| Formula | Symmetry | Functional | E_f [eV per atom] |
|---|---|---|---|
| Ti6InBi | Amm2, No. 38 | PBEsol | -0.17 |
| spinel MgSc2Te4 | - | r2SCAN | -1.33 |
| Ti3CBi | Pm-3m, No. 221 | r2SCAN | -0.44 |
| La4Ti3O12 | R-3 | r2SCAN+rVV10 | -3.72 |